{"formula": "gas-phase dissociative ionization e⁻ + SiMe3(OiPr) → SiMe3⁺ + OiPr + 2 e⁻", "xc": "CCSD(T)//ωB97X-D3(BJ)", "remark": "not checked against measurements", "thermochemical threshold energy at 0 K [eV]": 11.46}
{"formula": "the gas-phase dissociative electron attachment e⁻ + LaEt3 → LaEt2⁻ (rearranged) + C2H5", "xc": "ωB97M-V//ωB97X-D3(BJ)", "remark": "not checked against measurements", "thermochemical threshold energy at 0 K [eV]": 2.20}
{"formula": "the gas-phase dissociative ionization e⁻ + Ga(NH2)(NHtBu)2 → Ga(NH2)(NHtBu) + NHtBu⁺ (rearranged) + 2 e⁻", "xc": "ωB97M-V//ωB97X-D3(BJ)", "remark": "not checked against measurements", "thermochemical threshold energy at 0 K [eV]": 8.48}
{"formula": "gas-phase dissociative ionization e⁻ + LaCl2(NEt2) → LaCl2⁺ + NEt2 + 2 e⁻", "xc": "r2SCAN-D4//ωB97X-D3(BJ)", "remark": "not checked against measurements", "thermochemical threshold energy at 0 K [eV]": 9.42}
{"formula": "the gas-phase ion-pair formation e⁻ + CrO2(OiPr)2 → CrO2(OiPr)⁻ + OiPr⁺ (rearranged) + e⁻", "xc": "r2SCAN-D4//ωB97X-D3(BJ)", "remark": "not checked against measurements; the double hybrid and the other functionals disagree", "thermochemical threshold energy at 0 K [eV]": 6.98}
{"formula": "gas-phase dissociative ionization e⁻ + InCl(NMe2)2 → InCl(NMe2) + NMe2⁺ (rearranged) + 2 e⁻", "xc": "B2GP-PLYP-D3(BJ)//ωB97X-D3(BJ)", "remark": "not checked against measurements", "thermochemical threshold energy at 0 K [eV]": 7.93}
{"formula": "gas-phase ion-pair formation e⁻ + Pt(OH)(hfac) → Pt(OH)⁺ + hfac⁻ + e⁻", "case": "hfac: hexafluoroacetylacetonato", "xc": "B2GP-PLYP-D3(BJ)//ωB97X-D3(BJ)", "remark": "not checked against measurements", "thermochemical threshold energy at 0 K [eV]": 8.85}
{"formula": "gas-phase dissociative ionization e⁻ + Pt(CO)3(NMe3) → Pt(CO)2(NMe3)⁺ + CO + 2 e⁻", "xc": "B2GP-PLYP-D3(BJ)//ωB97X-D3(BJ)", "remark": "not checked against measurements", "thermochemical threshold energy at 0 K [eV]": 8.07}
{"formula": "gas-phase dissociative ionization e⁻ + LaH(OiPr)2 → La(OiPr)2 + H⁺ + 2 e⁻", "xc": "PBE0-D3(BJ)//ωB97X-D3(BJ)", "remark": "not checked against measurements", "thermochemical threshold energy at 0 K [eV]": 16.27}
{"formula": "the gas-phase dissociative electron attachment e⁻ + Co(CO)(NO)(NMe3) → Co(CO)(NMe3) + NO⁻", "xc": "r2SCAN-D4//ωB97X-D3(BJ)", "remark": "not checked against measurements", "thermochemical threshold energy at 0 K [eV]": 2.04}
{"formula": "gas-phase dissociative ionization e⁻ + BMe2Ph → BMePh + CH3⁺ + 2 e⁻", "xc": "B2GP-PLYP-D3(BJ)//ωB97X-D3(BJ)", "remark": "not checked against measurements", "thermochemical threshold energy at 0 K [eV]": 14.10}
{"formula": "gas-phase ion-pair formation e⁻ + Y(OMe)3 → Y(OMe)2⁺ + OCH3⁻ + e⁻", "xc": "CCSD(T)//ωB97X-D3(BJ)", "remark": "not checked against measurements", "thermochemical threshold energy at 0 K [eV]": 8.76}
{"formula": "dissociative (e,2e) reaction of gas-phase ZrCl3(NiPr2) leading to neutral ZrCl2(NiPr2) and the Cl⁺ ion", "xc": "r2SCAN-D4//ωB97X-D3(BJ)", "remark": "not checked against measurements", "thermochemical threshold energy at 0 K [eV]": 18.14}
{"formula": "gas-phase dissociative electron attachment e⁻ + V(SiMe3)Cl3 → V(SiMe3)Cl2 + Cl⁻", "xc": "B2GP-PLYP-D3(BJ)//ωB97X-D3(BJ)", "remark": "not checked against measurements; spin-contaminated", "thermochemical threshold energy at 0 K [eV]": 0.11}
{"formula": "gas-phase dissociative electron attachment e⁻ + ScCl2(NHtBu) → ScCl2⁻ + NHtBu", "xc": "PBE0-D3(BJ)//ωB97X-D3(BJ)", "remark": "not checked against measurements", "thermochemical threshold energy at 0 K [eV]": 2.67}
{"formula": "gas-phase dissociative electron attachment e⁻ + AsPhCl2 → AsCl2 + Ph⁻", "xc": "CCSD(T)//ωB97X-D3(BJ)", "remark": "not checked against measurements", "thermochemical threshold energy at 0 K [eV]": 2.03}
{"formula": "gas-phase dissociative ionization e⁻ + Si(CH2SiMe3)Cl3 → SiCl3⁺ + CH2SiMe3 + 2 e⁻", "xc": "CCSD(T)//ωB97X-D3(BJ)", "remark": "not checked against measurements", "thermochemical threshold energy at 0 K [eV]": 11.93}
{"formula": "gas-phase ion-pair formation e⁻ + Rh(NMe2) → Rh⁻ + NMe2⁺ (rearranged) + e⁻", "xc": "ωB97M-V//ωB97X-D3(BJ)", "remark": "not checked against measurements; an atom's spin-orbit lowering may be too small", "thermochemical threshold energy at 0 K [eV]": 7.06}
{"formula": "the gas-phase dissociative ionization e⁻ + Ti(MeCp)H3 → TiH3 + MeCp⁺ + 2 e⁻", "xc": "ωB97M-V//ωB97X-D3(BJ)", "remark": "not checked against measurements; unsure, as CCSD(T) disagrees; a ground state's spin is unsure", "thermochemical threshold energy at 0 K [eV]": 11.79}
{"formula": "gas-phase dissociative electron attachment e⁻ + Fe(C2Me2)(CO)4 → Fe(CO)4⁻ + MeC≡CMe", "case": "C2Me2: 2-butyne", "xc": "B2GP-PLYP-D3(BJ)//ωB97X-D3(BJ)", "remark": "not checked against measurements; the double hybrid and the other functionals disagree; spin-contaminated", "thermochemical threshold energy at 0 K [eV]": 0.39}
{"formula": "gas-phase dissociative ionization e⁻ + Co(CO)(NO)(thf) → Co(CO)(thf)⁺ + NO + 2 e⁻", "case": "thf: tetrahydrofuran", "xc": "r2SCAN-D4//ωB97X-D3(BJ)", "remark": "not checked against measurements; the double hybrid and the other functionals disagree", "thermochemical threshold energy at 0 K [eV]": 8.32}
{"formula": "gas-phase dissociative ionization e⁻ + PtHMe(cod) → PtMe(cod)⁺ + H + 2 e⁻", "case": "cod: 1,5-cyclooctadiene", "xc": "ωB97M-V//ωB97X-D3(BJ)", "remark": "not checked against measurements", "thermochemical threshold energy at 0 K [eV]": 9.40}
{"formula": "gas-phase dissociative ionization e⁻ + NbO(OH)(OiPr)2 → NbO(OiPr)2 + OH⁺ + 2 e⁻", "xc": "PBE0-D3(BJ)//ωB97X-D3(BJ)", "remark": "not checked against measurements", "thermochemical threshold energy at 0 K [eV]": 17.96}
{"formula": "gas-phase ion-pair formation e⁻ + Mg(NH2)(NHtBu) → Mg(NHtBu)⁺ (rearranged) + NH2⁻ + e⁻", "xc": "r2SCAN-D4//ωB97X-D3(BJ)", "remark": "not checked against measurements", "thermochemical threshold energy at 0 K [eV]": 9.48}
{"formula": "reaction IrF(CO)3(g) + e⁻ → IrF(CO)2⁻(g) + CO(g)", "xc": "CCSD(T)//ωB97X-D3(BJ)", "remark": "not checked against measurements", "thermochemical threshold energy at 0 K [eV]": -0.52}
{"formula": "gas-phase dissociative ionization e⁻ + BMe2(NC4H8) → BMe2 + NC4H8⁺ (rearranged) + 2 e⁻", "case": "ligand: pyrrolidino", "xc": "PBE0-D3(BJ)//ωB97X-D3(BJ)", "remark": "not checked against measurements", "thermochemical threshold energy at 0 K [eV]": 10.41}
{"formula": "gas-phase ion-pair formation e⁻ + MnCp(CO)2(OH2) → MnCp(CO)(OH2)⁻ (as loosely held pieces) + CO⁺ + e⁻", "xc": "ωB97M-V//ωB97X-D3(BJ)", "remark": "not checked against measurements; the double hybrid and the other functionals disagree; spin-contaminated", "thermochemical threshold energy at 0 K [eV]": 14.71}
{"formula": "gas-phase dissociative electron attachment e⁻ + NbCl5(SMe2) → NbCl4(SMe2) + Cl⁻", "xc": "r2SCAN-D4//ωB97X-D3(BJ)", "remark": "not checked against measurements", "thermochemical threshold energy at 0 K [eV]": -0.48}
{"formula": "gas-phase dissociative ionization e⁻ + S(NHMe)(NEtMe) → S(NEtMe) + NHMe⁺ (rearranged) + 2 e⁻", "xc": "CCSD(T)//ωB97X-D3(BJ)", "remark": "not checked against measurements", "thermochemical threshold energy at 0 K [eV]": 8.22}
{"formula": "gas-phase dissociative electron attachment e⁻ + NiH(iPr-amd) → Ni(iPr-amd) + H⁻", "case": "iPr-amd: N,N'-diisopropylacetamidinato", "xc": "r2SCAN-D4//ωB97X-D3(BJ)", "remark": "not checked against measurements", "thermochemical threshold energy at 0 K [eV]": 2.14}
{"formula": "gas-phase reaction Si(tBu)F3 + e⁻ → tBu⁺ + SiF3 + 2 e⁻", "xc": "CCSD(T)//ωB97X-D3(BJ)", "remark": "not checked against measurements", "thermochemical threshold energy at 0 K [eV]": 10.79}
{"formula": "gas-phase dissociative ionization e⁻ + CrCpF → CrF + Cp⁺ + 2 e⁻", "xc": "ωB97M-V//ωB97X-D3(BJ)", "remark": "not checked against measurements", "thermochemical threshold energy at 0 K [eV]": 11.53}